| crystal | space group | case | method | remark | result |
|---|---|---|---|---|---|
| ordered La3MnIn0.5Ga0.5S7 | P3 | spins alternating (0001) planes | r²SCAN+rVV10 | - | net magnetic moment 0.0 μB/atom |
| Ni6PdFe | P4/mmm | - | PBEsol+DMFT | - | largest lasting moment of a d shell in the paramagnet 2.574 μB; largest instantaneous moment of a d shell 2.791 μB |
| CuAuPtSc | Pmmm | +2.25% biaxial strain in the (001) plane | SevenNet-0 (machine-learned potential) | - | volume 16 Å³/atom |
| MnNa2RbO4 | I-4 | - | GGA-PBEsol | doubtful | mean electron effective mass 2.64 m_e |
| CaB2Se4 | Cccm | - | LAK | doubtful | hole mass (harmonic mean over directions) 0.566 m_e |
| InCr4Mo | F-43m | - | r²SCAN+rVV10 | - | formation energy 0.3 eV/atom |
| CoIrLaO6 | P312 | - | GGA-PBEsol | - | formation energy -1.6 eV/atom |
| RuTlKF6 | F-43m | - | LDA | doubtful: it includes the strain energy of another functional's geometry | formation energy -2.3 eV/atom |